gas-phase dissociative electron attachment e⁻ + Hf(iPr)(OMe)3 → Hf(OMe)3 + iPr⁻; r2SCAN-D4//ωB97X-D3(BJ) (remark: not checked against measurements); thermochemical threshold at 0 K: 3.11 eV